Calculated properties

PBE0-D3(BJ) on r²SCAN+rVV10 geometries gives the reaction In-O + NH3 → In-NH2 + H-O of one molecule with one In-O bond in amorphous In2O3 (at one 2.15 Å bond picked as typical, with the attacked In bonded to 5 O, and the leaving O to 4 In at angles of 99°, 102° and 107° to the bond) (remark: not checked against measurements; a learned potential made the glass; other bonds change too; the search is unsure in glasses with a metal) an energy of the molecule beside the bond before it reacts (relative to the free gas and the empty glass) of 2.08 eV. HSE06 on r²SCAN geometries predicts that a Zn atom (bonded to 4 O; 2.49 Å from the defect) at interstitial H (charge -1; as a hydroxyl; nearest metals Zn at 2.4 Å, Zn at 2.5 Å, Zn at 2.7 Å, Zn at 2.8 Å and Zn at 2.8 Å) in amorphous indium zinc oxide with an atomic In:Zn ratio of 1:5 (remark: such values missed their lab check; a learned potential made the glass; it may ionize in a larger cell; metals trap two of the electrons, and in HSE06 such forms are almost never as stable as charge +1) has a quadrupole coupling C_Q of ⁶⁷Zn of -15.8 MHz. RPBE on rescaled r²SCAN geometries predicts that interstitial C in CoTi [Pm-3m] (most stable site, C next to 2 Co and 4 Ti, C taken from diamond) (remark: not checked against measurements; run without spin, though r2SCAN and PBEsol would make the crystal ferromagnetic) has a solution energy (without zero-point energy) of -0.85 eV. r²SCAN gives P on Te's site next to a vacancy of Te in zinc-blende CdTe [F-43m] (charge +1, Cs symmetry, further mode above the host's phonon bands: the only one, largest on a Cd with 3 Te as neighbours) a harmonic wavenumber of 171 cm-1. RPBE//rev-vdW-DF2 gives SiH₃(ads) on Mo(110) with an initial acetylacetonate coverage of 1.7 per nm² (1.75 nm² cell, acac: acetylacetonate) (remark: the same calculation in rev-vdW-DF2 missed its lab check on clean surfaces; an adsorbed state may be short-lived; the search may have missed a lower arrangement of the layer) a formation energy (against SiH4(g) and H2(g)) of -1.52 eV. r²SCAN gives an O atom (bonded to 2 Ga and 2 Zn; 3.51 Å from the defect) at an O vacancy (charge +2; the missing O was bonded to 1 In, 1 Ga and 1 Zn; nearest metals Zn at 1.9 Å, In at 2.2 Å, Zn at 2.5 Å, Ga at 3.1 Å and Zn at 3.4 Å) in a-InGaZnO₄ cooled at a rate of 270 × 10¹² K/s (remark: such values missed their lab check; a learned potential made the glass; includes a lasting rearrangement of the glass) a quadrupole coupling C_Q of ¹⁷O of -2.65 MHz and a field-gradient asymmetry η of 0.64. HISS predicts that trivalent germanium bonded to three other Ge atoms near the Ge(001)/GeO₂ interface (nitrided GeO₂) (0.9 Å into the Ge from interface 1, total charge 0, reaction: Ge• + H2 → Ge-H + H) (remark: one path at one site in one model; not checked against measurements) has a reaction energy from separated reactants to separated products of 1.38 eV. rev-vdW-DF2 gives the band of the umbrella of CH3 bonded to Ir (one mode per cell) at the reacting site after the step GaMe3 → GaMe2* + Me* on bare iridium (111) substrate (1.0 nm² surface cell) (remark: not checked against measurements; the product may have lower forms) an infrared intensity (per cell, field normal to the surface) of 0.0 km/mol.